Computed values

| crystal | symmetry | case | method | maximum first-shell O–neighbour separation r_max [Å] | volume strain ε_V [%] |
|---|---|---|---|---|---|
| monoclinic tungsten trioxide | No. 14 | at 4 GPa | GGA-PBE | 2.102 | -7.908 |